Computed values

Crystal, Symmetry, Case, Functional, Calculated VBM–CBM gap [eV]
trigonal AlGaN2, "P3m1, trigonal", "under biaxial strain of +3.6% in the (0001) plane, other dimensions fixed", HSE06@PBE, 3.2